breaking of the Sn-O bond in a cluster model of SnO2, Sn(OH)3-OSn(OH)3, on reaction with F⁻ in the aqueous phase, microsolvated by 6 extra waters, 1 mol/L etchant, metal binds the entering ligand first by r2SCAN-D4/SMD//B3LYP-D4 (remark: this method missed its lab check; rough, as its top isn't a saddle; the metal has fewer neighbors than in many solids, so may react far more easily than its film; the metal may hold too few waters; ωB97M-V's barriers on metals are below measured ones; forms with a further bridge, which can be much lower, were left out) => ΔG‡(25 °C, largest rise from reactants or any earlier minimum) 49.2 kJ mol⁻¹, log10 of the per-bond transition state theory rate in s⁻¹ at 25 °C in 1 M etchant 4.2